{"compound": "triclinic C12H12O3SeW", "space_group": "P-1", "method": "r2SCAN+rVV10 shifted to the HSE06 gap", "direct absorption edge (α = 1 μm⁻¹) [eV]": 2.96, "calculated energy difference ΔE (absorption onset minus band gap) [eV]": 0.03, "direct absorption edge (α = 10 μm⁻¹) [eV]": 2.99, "coefficient of direct absorption for 589 nm light [per μm]": 0.00, "ideal solar cell efficiency for a 0.5 μm thick absorber with direct absorption only [%]": 3.6}
{"compound": "BaSeO4", "space_group": "Pnma", "method": "r2SCAN shifted to the HSE06 gap", "direct absorption edge (α = 1 μm⁻¹) [eV]": 6.74, "calculated energy difference ΔE (absorption onset minus band gap) [eV]": 0.58, "direct absorption edge (α = 10 μm⁻¹) [eV]": 7.09, "coefficient of direct absorption for 589 nm light [per μm]": 0.00, "ideal solar cell efficiency for a 0.5 μm thick absorber with direct absorption only [%]": 0.0}
{"compound": "triclinic CsSn2VF8", "space_group": "P-1", "method": "r2SCAN+U shifted to the HSE06 gap", "direct absorption edge (α = 1 μm⁻¹) [eV]": 3.58, "calculated energy difference ΔE (absorption onset minus band gap) [eV]": 0.16, "direct absorption edge (α = 10 μm⁻¹) [eV]": 5.93, "coefficient of direct absorption for 589 nm light [per μm]": 0.00, "ideal solar cell efficiency for a 0.5 μm thick absorber with direct absorption only [%]": 0.4}
{"compound": "tetragonal LiCmCl4", "space_group": "I4_1/a", "method": "r2SCAN shifted to the HSE06 gap", "direct absorption edge (α = 1 μm⁻¹) [eV]": 5.93, "calculated energy difference ΔE (absorption onset minus band gap) [eV]": 0.16, "direct absorption edge (α = 10 μm⁻¹) [eV]": 6.04, "coefficient of direct absorption for 589 nm light [per μm]": 0.00, "ideal solar cell efficiency for a 0.5 μm thick absorber with direct absorption only [%]": 0.0}
{"compound": "rhombohedral RaMg(CO3)2", "space_group": "R-3m", "method": "r2SCAN shifted to the HSE06 gap", "direct absorption edge (α = 1 μm⁻¹) [eV]": 7.50, "calculated energy difference ΔE (absorption onset minus band gap) [eV]": 1.36, "direct absorption edge (α = 10 μm⁻¹) [eV]": 8.06, "coefficient of direct absorption for 589 nm light [per μm]": 0.00, "ideal solar cell efficiency for a 0.5 μm thick absorber with direct absorption only [%]": 0.0}
{"compound": "triclinic C15H10ClFO3S", "space_group": "P-1", "method": "r2SCAN+rVV10 shifted to the HSE06 gap", "direct absorption edge (α = 1 μm⁻¹) [eV]": 4.32, "calculated energy difference ΔE (absorption onset minus band gap) [eV]": 0.11, "direct absorption edge (α = 10 μm⁻¹) [eV]": 4.42, "coefficient of direct absorption for 589 nm light [per μm]": 0.00, "ideal solar cell efficiency for a 0.5 μm thick absorber with direct absorption only [%]": 0.0}
{"compound": "Sn2(BF4)F3", "space_group": "Pnma", "method": "r2SCAN+rVV10 shifted to the HSE06 gap", "direct absorption edge (α = 1 μm⁻¹) [eV]": 5.44, "calculated energy difference ΔE (absorption onset minus band gap) [eV]": 0.03, "direct absorption edge (α = 10 μm⁻¹) [eV]": 5.70, "coefficient of direct absorption for 589 nm light [per μm]": 0.00, "ideal solar cell efficiency for a 0.5 μm thick absorber with direct absorption only [%]": 0.0}
{"compound": "triclinic PbCu(CO3)2", "space_group": "P-1", "method": "r2SCAN shifted to the HSE06 gap", "direct absorption edge (α = 1 μm⁻¹) [eV]": 3.58, "calculated energy difference ΔE (absorption onset minus band gap) [eV]": 0.09, "direct absorption edge (α = 10 μm⁻¹) [eV]": 4.08, "coefficient of direct absorption for 589 nm light [per μm]": 0.00, "ideal solar cell efficiency for a 0.5 μm thick absorber with direct absorption only [%]": 1.0}
{"compound": "C29H28O4", "space_group": "I-4", "method": "r2SCAN+rVV10 shifted to the HSE06 gap", "direct absorption edge (α = 1 μm⁻¹) [eV]": 4.82, "calculated energy difference ΔE (absorption onset minus band gap) [eV]": 0.01, "direct absorption edge (α = 10 μm⁻¹) [eV]": 4.98, "coefficient of direct absorption for 589 nm light [per μm]": 0.00, "ideal solar cell efficiency for a 0.5 μm thick absorber with direct absorption only [%]": 0.0}
{"compound": "rhombohedral Tl2HgThBr6", "space_group": "R3", "method": "r2SCAN+rVV10 shifted to the HSE06 gap", "direct absorption edge (α = 1 μm⁻¹) [eV]": 4.13, "calculated energy difference ΔE (absorption onset minus band gap) [eV]": 0.11, "direct absorption edge (α = 10 μm⁻¹) [eV]": 4.23, "coefficient of direct absorption for 589 nm light [per μm]": 0.00, "ideal solar cell efficiency for a 0.5 μm thick absorber with direct absorption only [%]": 0.0}
{"compound": "trigonal Cs3Bi2F9", "space_group": "P321", "method": "r2SCAN shifted to the HSE06 gap", "direct absorption edge (α = 1 μm⁻¹) [eV]": 5.95, "calculated energy difference ΔE (absorption onset minus band gap) [eV]": 0.11, "direct absorption edge (α = 10 μm⁻¹) [eV]": 6.01, "coefficient of direct absorption for 589 nm light [per μm]": 0.00, "ideal solar cell efficiency for a 0.5 μm thick absorber with direct absorption only [%]": 0.0}
{"compound": "monoclinic MgCr2Ge4O12", "space_group": "C2", "method": "r2SCAN+U shifted to the HSE06 gap", "direct absorption edge (α = 1 μm⁻¹) [eV]": 4.59, "calculated energy difference ΔE (absorption onset minus band gap) [eV]": 0.19, "direct absorption edge (α = 10 μm⁻¹) [eV]": 6.31, "coefficient of direct absorption for 589 nm light [per μm]": 0.00, "ideal solar cell efficiency for a 0.5 μm thick absorber with direct absorption only [%]": 0.0}
{"compound": "monoclinic Mg3TeSe2", "space_group": "Cc", "method": "r2SCAN+rVV10 shifted to the HSE06 gap", "direct absorption edge (α = 1 μm⁻¹) [eV]": 3.39, "calculated energy difference ΔE (absorption onset minus band gap) [eV]": 0.15, "direct absorption edge (α = 10 μm⁻¹) [eV]": 4.43, "coefficient of direct absorption for 589 nm light [per μm]": 0.00, "ideal solar cell efficiency for a 0.5 μm thick absorber with direct absorption only [%]": 1.9}
{"compound": "tetragonal ordered Ba0.5Sr0.5F2", "space_group": "P4/mmm", "method": "r2SCAN shifted to the HSE06 gap", "direct absorption edge (α = 1 μm⁻¹) [eV]": 8.76, "calculated energy difference ΔE (absorption onset minus band gap) [eV]": 0.23, "direct absorption edge (α = 10 μm⁻¹) [eV]": 9.83, "coefficient of direct absorption for 589 nm light [per μm]": 0.00, "ideal solar cell efficiency for a 0.5 μm thick absorber with direct absorption only [%]": 0.0}
{"compound": "rhombohedral ordered Cs0.5K0.5AlCl4", "space_group": "R-3", "method": "r2SCAN+rVV10 shifted to the HSE06 gap", "direct absorption edge (α = 1 μm⁻¹) [eV]": 7.27, "calculated energy difference ΔE (absorption onset minus band gap) [eV]": 0.26, "direct absorption edge (α = 10 μm⁻¹) [eV]": 7.92, "coefficient of direct absorption for 589 nm light [per μm]": 0.00, "ideal solar cell efficiency for a 0.5 μm thick absorber with direct absorption only [%]": 0.0}
{"compound": "LiNbO3", "space_group": "P4mm", "method": "r2SCAN shifted to the HSE06 gap", "direct absorption edge (α = 1 μm⁻¹) [eV]": 4.17, "calculated energy difference ΔE (absorption onset minus band gap) [eV]": 0.73, "direct absorption edge (α = 10 μm⁻¹) [eV]": 5.21, "coefficient of direct absorption for 589 nm light [per μm]": 0.00, "ideal solar cell efficiency for a 0.5 μm thick absorber with direct absorption only [%]": 0.0}
{"compound": "IOF3", "space_group": "P212121", "method": "r2SCAN shifted to the HSE06 gap with spin–orbit coupling", "direct absorption edge (α = 1 μm⁻¹) [eV]": 4.61, "calculated energy difference ΔE (absorption onset minus band gap) [eV]": 0.08, "direct absorption edge (α = 10 μm⁻¹) [eV]": 5.09, "coefficient of direct absorption for 589 nm light [per μm]": 0.00, "ideal solar cell efficiency for a 0.5 μm thick absorber with direct absorption only [%]": 0.0}
{"compound": "tetragonal C9H8N4", "space_group": "P4_2/n", "method": "r2SCAN+rVV10 shifted to the HSE06 gap", "direct absorption edge (α = 1 μm⁻¹) [eV]": 7.44, "calculated energy difference ΔE (absorption onset minus band gap) [eV]": 0.07, "direct absorption edge (α = 10 μm⁻¹) [eV]": 7.52, "coefficient of direct absorption for 589 nm light [per μm]": 0.00, "ideal solar cell efficiency for a 0.5 μm thick absorber with direct absorption only [%]": 0.0}
{"compound": "RbBe2MoF8", "space_group": "R-3", "method": "r2SCAN+U shifted to the HSE06 gap", "direct absorption edge (α = 1 μm⁻¹) [eV]": 7.21, "calculated energy difference ΔE (absorption onset minus band gap) [eV]": 2.58, "direct absorption edge (α = 10 μm⁻¹) [eV]": 7.38, "coefficient of direct absorption for 589 nm light [per μm]": 0.00, "ideal solar cell efficiency for a 0.5 μm thick absorber with direct absorption only [%]": 0.0}
{"compound": "La3AuGeS7", "space_group": "P63", "method": "r2SCAN shifted to the HSE06 gap", "direct absorption edge (α = 1 μm⁻¹) [eV]": 3.02, "calculated energy difference ΔE (absorption onset minus band gap) [eV]": 0.35, "direct absorption edge (α = 10 μm⁻¹) [eV]": 3.32, "coefficient of direct absorption for 589 nm light [per μm]": 0.00, "ideal solar cell efficiency for a 0.5 μm thick absorber with direct absorption only [%]": 4.5}
{"compound": "triclinic AgPd(IO3)3", "space_group": "P-1", "method": "r2SCAN shifted to the HSE06 gap", "direct absorption edge (α = 1 μm⁻¹) [eV]": 3.37, "calculated energy difference ΔE (absorption onset minus band gap) [eV]": 0.06, "direct absorption edge (α = 10 μm⁻¹) [eV]": 4.54, "coefficient of direct absorption for 589 nm light [per μm]": 0.00, "ideal solar cell efficiency for a 0.5 μm thick absorber with direct absorption only [%]": 1.7}
{"compound": "tetragonal Rb2TlHoF6", "space_group": "I4/m", "method": "r2SCAN shifted to the HSE06 gap", "remark": "4f levels left out", "direct absorption edge (α = 1 μm⁻¹) [eV]": 6.21, "calculated energy difference ΔE (absorption onset minus band gap) [eV]": 0.07, "direct absorption edge (α = 10 μm⁻¹) [eV]": 6.29, "coefficient of direct absorption for 589 nm light [per μm]": 0.00, "ideal solar cell efficiency for a 0.5 μm thick absorber with direct absorption only [%]": 0.0}
{"compound": "triclinic SrBi6O4(PO4)4", "space_group": "P-1", "method": "r2SCAN shifted to the HSE06 gap with spin–orbit coupling", "direct absorption edge (α = 1 μm⁻¹) [eV]": 4.47, "calculated energy difference ΔE (absorption onset minus band gap) [eV]": 0.09, "direct absorption edge (α = 10 μm⁻¹) [eV]": 4.60, "coefficient of direct absorption for 589 nm light [per μm]": 0.00, "ideal solar cell efficiency for a 0.5 μm thick absorber with direct absorption only [%]": 0.0}
{"compound": "orthorhombic CsAgH2I4", "space_group": "I222", "method": "r2SCAN shifted to the HSE06 gap with spin–orbit coupling", "direct absorption edge (α = 1 μm⁻¹) [eV]": 3.95, "calculated energy difference ΔE (absorption onset minus band gap) [eV]": 0.11, "direct absorption edge (α = 10 μm⁻¹) [eV]": 4.30, "coefficient of direct absorption for 589 nm light [per μm]": 0.00, "ideal solar cell efficiency for a 0.5 μm thick absorber with direct absorption only [%]": 0.1}
{"compound": "CaB3O5(OH)", "space_group": "Pna21", "method": "r2SCAN shifted to the HSE06 gap", "direct absorption edge (α = 1 μm⁻¹) [eV]": 8.01, "calculated energy difference ΔE (absorption onset minus band gap) [eV]": 0.46, "direct absorption edge (α = 10 μm⁻¹) [eV]": 8.51, "coefficient of direct absorption for 589 nm light [per μm]": 0.00, "ideal solar cell efficiency for a 0.5 μm thick absorber with direct absorption only [%]": 0.0}
{"compound": "orthorhombic Rb2CoSe2", "space_group": "Ibam", "method": "r2SCAN+rVV10 shifted to the HSE06 gap", "direct absorption edge (α = 1 μm⁻¹) [eV]": 3.44, "calculated energy difference ΔE (absorption onset minus band gap) [eV]": 0.12, "direct absorption edge (α = 10 μm⁻¹) [eV]": 3.44, "coefficient of direct absorption for 589 nm light [per μm]": 0.00, "ideal solar cell efficiency for a 0.5 μm thick absorber with direct absorption only [%]": 1.5}
{"compound": "Hg3GeS2F6", "space_group": "P-3m1", "method": "r2SCAN+rVV10 shifted to the HSE06 gap", "direct absorption edge (α = 1 μm⁻¹) [eV]": 4.56, "calculated energy difference ΔE (absorption onset minus band gap) [eV]": 0.35, "direct absorption edge (α = 10 μm⁻¹) [eV]": 4.91, "coefficient of direct absorption for 589 nm light [per μm]": 0.00, "ideal solar cell efficiency for a 0.5 μm thick absorber with direct absorption only [%]": 0.0}
{"compound": "rhombohedral KYSeS", "space_group": "R3m", "method": "r2SCAN+rVV10 shifted to the HSE06 gap", "direct absorption edge (α = 1 μm⁻¹) [eV]": 3.73, "calculated energy difference ΔE (absorption onset minus band gap) [eV]": 0.82, "direct absorption edge (α = 10 μm⁻¹) [eV]": 3.86, "coefficient of direct absorption for 589 nm light [per μm]": 0.00, "ideal solar cell efficiency for a 0.5 μm thick absorber with direct absorption only [%]": 0.3}
{"compound": "orthorhombic SiC6N4H8F6", "space_group": "Cmmm", "method": "r2SCAN+rVV10 shifted to the HSE06 gap", "direct absorption edge (α = 1 μm⁻¹) [eV]": 4.98, "calculated energy difference ΔE (absorption onset minus band gap) [eV]": 0.46, "direct absorption edge (α = 10 μm⁻¹) [eV]": 5.55, "coefficient of direct absorption for 589 nm light [per μm]": 0.00, "ideal solar cell efficiency for a 0.5 μm thick absorber with direct absorption only [%]": 0.0}
{"compound": "Rb4U5O16Cl2", "space_group": "P21/c", "method": "r2SCAN shifted to the HSE06 gap", "direct absorption edge (α = 1 μm⁻¹) [eV]": 4.00, "calculated energy difference ΔE (absorption onset minus band gap) [eV]": 0.54, "direct absorption edge (α = 10 μm⁻¹) [eV]": 4.32, "coefficient of direct absorption for 589 nm light [per μm]": 0.00, "ideal solar cell efficiency for a 0.5 μm thick absorber with direct absorption only [%]": 0.1}
{"compound": "rhombohedral cesium cadmium nitrite", "space_group": "R3", "method": "r2SCAN shifted to the HSE06 gap", "direct absorption edge (α = 1 μm⁻¹) [eV]": 4.33, "calculated energy difference ΔE (absorption onset minus band gap) [eV]": 0.07, "direct absorption edge (α = 10 μm⁻¹) [eV]": 5.15, "coefficient of direct absorption for 589 nm light [per μm]": 0.00, "ideal solar cell efficiency for a 0.5 μm thick absorber with direct absorption only [%]": 0.0}
{"compound": "triclinic BaFe2(P2O7)2", "space_group": "P-1", "method": "r2SCAN+U shifted to the HSE06 gap", "direct absorption edge (α = 1 μm⁻¹) [eV]": 4.20, "calculated energy difference ΔE (absorption onset minus band gap) [eV]": 0.05, "direct absorption edge (α = 10 μm⁻¹) [eV]": 4.30, "coefficient of direct absorption for 589 nm light [per μm]": 0.00, "ideal solar cell efficiency for a 0.5 μm thick absorber with direct absorption only [%]": 0.0}